AM05 gives Ba2FeMoSe6 in I4/m (remark: doubtful) a near-EF spin polarization of -66.75 % and a maximum local spin moment of 2.574 Bohr magnetons.